Computed values

When wz-GaN:Zn,Si with 4.17% Zn and 4.17% Si as percentages of all cation sites (stress-free, one quasi-random Ga44Zn2Si2N48 cell, uniform polarization reversal through the layered hexagonal structure) is calculated with r²SCAN (remark: the same calculation in r2SCAN+rVV10 missed its lab check; real films switch at far lower fields), the intrinsic coercive field from the path's steepest slope (forward) is 40.2 MV/cm and the intrinsic coercive field from the path's steepest slope (backward) is 40.7 MV/cm.
When Hf<sub>0.5</sub>Zr<sub>0.5</sub>O<sub>2</sub> (Pca2₁) ((001) film at -1% biaxial strain, one quasi-random Hf16Zr16O64 cell, uniform polarization reversal through the tetragonal structure) is calculated with r²SCAN (remark: the same calculation in r2SCAN+rVV10 missed its lab check; real films switch at far lower fields), the intrinsic coercive field from the path's steepest slope (forward) is 15.0 MV/cm and the intrinsic coercive field from the path's steepest slope (backward) is 15.0 MV/cm.
We ran r²SCAN on polar orthorhombic (Pca21) Hf<sub>0.5</sub>Zr<sub>0.5</sub>O<sub>2</sub> with Gd on 6.25% of the cation sites and compensating vacancies on 1.56% of the O sites ((111) film at +1% biaxial strain, one quasi-random Hf15Zr15Gd2O63 cell, uniform polarization reversal with oxygen crossing the cation planes, through Pbcm) (remark: the same calculation in r2SCAN+rVV10 missed its lab check; real films switch at far lower fields) and found that its intrinsic coercive field from the path's steepest slope (forward) is 18.3 MV/cm and its intrinsic coercive field from the path's steepest slope (backward) is 17.3 MV/cm.
When wurtzite ZnO with Mg on 50% of the cation sites ((0001) film at +2% biaxial strain, one quasi-random Zn24Mg24O48 cell, uniform polarization reversal through the layered hexagonal structure) is calculated with PBEsol (remark: the same calculation in r2SCAN+rVV10 missed its lab check; real films switch at far lower fields), the intrinsic coercive field from the path's steepest slope (forward) is 10.8 MV/cm and the intrinsic coercive field from the path's steepest slope (backward) is 10.9 MV/cm.
We ran PBEsol on polar orthorhombic (Pca21) ZrO2 with Ca on 3.12% of the cation sites and compensating vacancies on 1.56% of the O sites (stress-free, one quasi-random Zr31CaO63 cell, uniform polarization reversal with oxygen crossing the cation planes, through Pbcm) (remark: the same calculation in r2SCAN+rVV10 missed its lab check; real films switch at far lower fields) and found that its intrinsic coercive field from the path's steepest slope (forward) is 15.2 MV/cm and its intrinsic coercive field from the path's steepest slope (backward) is 15.3 MV/cm.
When Al<sub>0.75</sub>Sc<sub>0.25</sub>N (wurtzite), La content 8.33% of cation sites ((0001) film at +2% biaxial strain, one quasi-random Al32Sc12La4N48 cell, uniform polarization reversal through the layered hexagonal structure) is calculated with LDA (remark: the same calculation in r2SCAN+rVV10 missed its lab check; real films switch at far lower fields), the intrinsic coercive field from the path's steepest slope (forward) is 18.6 MV/cm and the intrinsic coercive field from the path's steepest slope (backward) is 17.1 MV/cm.
We ran PBEsol on AlN (wurtzite), Sc content 27.1% of cation sites (stress-free, one quasi-random Al35Sc13N48 cell, uniform polarization reversal through the layered hexagonal structure) (remark: the same calculation in r2SCAN+rVV10 missed its lab check; real films switch at far lower fields) and found that its intrinsic coercive field from the path's steepest slope (forward) is 12.3 MV/cm and its intrinsic coercive field from the path's steepest slope (backward) is 12.0 MV/cm.
We ran LDA on Al<sub>0.75</sub>Sc<sub>0.25</sub>N (wurtzite), Y content 16.7% of cation sites ((0001) film at +1% biaxial strain, one quasi-random Al28Sc12Y8N48 cell, uniform polarization reversal through the layered hexagonal structure) (remark: the same calculation in r2SCAN+rVV10 missed its lab check; real films switch at far lower fields) and found that its intrinsic coercive field from the path's steepest slope (forward) is 15.3 MV/cm and its intrinsic coercive field from the path's steepest slope (backward) is 15.8 MV/cm.
We ran LDA on wurtzite GaN doped with Zr (18.8% of cation sites), charge-compensated by cation vacancies (6.25% of cation sites) (stress-free, one quasi-random Ga36Zr9N48 cell, uniform polarization reversal through the layered hexagonal structure) (remark: the same calculation in r2SCAN+rVV10 missed its lab check; includes an atom's hop to another site; real films switch at far lower fields) and found that its intrinsic coercive field from the path's steepest slope (forward) is 39.8 MV/cm and its intrinsic coercive field from the path's steepest slope (backward) is 26.8 MV/cm.
We ran LDA on polar orthorhombic (Pca21) HfO2 with Lu on 6.25% of the cation sites and Ta on 6.25% of the cation sites (stress-free, one quasi-random Hf28Lu2Ta2O64 cell, uniform polarization reversal through the tetragonal structure) (remark: the same calculation in r2SCAN+rVV10 missed its lab check; real films switch at far lower fields) and found that its intrinsic coercive field from the path's steepest slope (forward) is 17.4 MV/cm and its intrinsic coercive field from the path's steepest slope (backward) is 19.1 MV/cm.
When polar orthorhombic (Pca21) Hf0.5Zr0.5O2 with Gd on 6.25% of the cation sites and Ta on 6.25% of the cation sites (stress-free, one quasi-random Hf14Zr14Gd2Ta2O64 cell, uniform polarization reversal with oxygen crossing the cation planes, through Pbcm) is calculated with r²SCAN (remark: the same calculation in r2SCAN+rVV10 missed its lab check; real films switch at far lower fields), the intrinsic coercive field from the path's steepest slope (forward) is 16.8 MV/cm and the intrinsic coercive field from the path's steepest slope (backward) is 16.5 MV/cm.
When Sn-doped polar orthorhombic (Pca2_1) Hf<sub>0.5</sub>Zr<sub>0.5</sub>O<sub>2</sub> with Sn on 6.25% of the cation sites and uncompensated vacancies on 1.56% of the O sites (stress-free, one quasi-random Hf15Zr15Sn2O63 cell, uniform polarization reversal through the tetragonal structure) is calculated with LDA (remark: the same calculation in r2SCAN+rVV10 missed its lab check; real films switch at far lower fields), the intrinsic coercive field from the path's steepest slope (forward) is 11.7 MV/cm and the intrinsic coercive field from the path's steepest slope (backward) is 7.6 MV/cm.